First-principles data

formula & symmetry & method & E$_{f}$ [eV atom⁻¹] \\
\hline
Pr$_{15}$BiI$_{16}$O$_{80}$ & C2 & DFT-r2SCAN & -1.50 \\